{"compound": "elemental silicon-I", "system": "Sn–S defect pair (Sn_Si–S_Si), charge +1, spin 1/2, about C3v symmetry", "method": "PBEsol on HSE06 geometries", "remark": "probably depends on the cell's size", "net spin on all the S atoms [electrons]": 0.05, "net spin on all the Si atoms [electrons]": 0.89, "net spin on all the Sn atoms [electrons]": 0.06}